Computed values

Crystal	Symmetry	Functional	Total magnetic moment per atom [μ_B/atom]
K5P3O10	C2/c	r2SCAN+rVV10	0.0
Hf2BBi	P63/mmc	r2SCAN+rVV10	0.0
Ag₂₀Au₁₅Ga	Pmm2, #25	r²SCAN	0.0
LaYTe3	Cmcm	r²SCAN	0.0
YGe₆₄	P4̄3m, #215	revTPSS	0.0
YCBr	C2/m, #12	rev-vdW-DF2	0.0
YNi₃ZnAl	P2/m, #10	r²SCAN	0.0
VSiO₃	C2/c, #15	HSE06	0.0